Computed values

formula  symmetry  system  method  calculated largest spacing between adjacent energy levels near the Fermi level [eV]  calculated gap between the highest occupied and lowest unoccupied levels [eV]
monoclinic MgGeP2O8  C2/m  neutral Ge vacancy (V_Ge), periodic cell with 48 atoms  r2SCAN+D3(BJ)  3.457  0.114